DFT results

- Sc2GaAl3N6 (Cm): PBE energy relative to the C2/m order with 57% unlike pairs -24.88 meV/atom